Ta2Si (I4/mcm), free-standing 0.85 nm diameter [001] nanowire, 18 atoms per repeat, as Ta12Si6 by r2SCAN meta-GGA (remark: not checked against measurements; magnetic here, unlike the bulk, perhaps spuriously) → energy per atom relative to the bulk crystal at 0 K 1.537 eV atom⁻¹, excess energy normalized by the nominal surface area at 0 K 3.27 J m⁻²